Simulation summary

B2 RhAl(110) surface in Pm3̄m, slab thickness = 8.5 Å
functional: PET-MAD-S 1.6 (machine-learned potential)
specific surface energy: 2.08 J/m²

Na₃SI in Pm3̄m
functional: PET-OMAD-S (machine-learned potential)
K_0: 20 GPa

Sn₃GeAsS₂Cl in Pm
functional: LDA
electronic density of states near the Fermi level (within about 0.4 eV): 0.114 states/eV per atom
ΔH_mix relative to Sn₄AsS₂Cl (Pm) and Ge₄AsS₂Cl (Pm): -18.68 meV atom⁻¹

MgHg₂Te₃(100) surface in I4̄m2, slab thickness = 9.2 Å
functional: PBEsol
specific surface energy: 0.23 J/m²

ε-Ti2N in P42/mnm, (001) surface, 6.0 Å film
functional: PBE
work function Φ: 2.87 eV

Mg₂Ag in I4/mmm, Cd-on-Mg substitution, 1-in-18 replacement
functional: PBEsol
remark: doubtful
substitution energy: -0.02 eV

TiSi2, (100) film, about 7 Å thick, with Zr for the outermost Ti
functional: PBE
electronic density of states near the Fermi level (within about 0.2 eV): 0.644 states/eV per atom

In₂SeS in P3m1, atomically thin sheet, 2-layer slab
functional: PBE+D4
ionization potential: 5.75 eV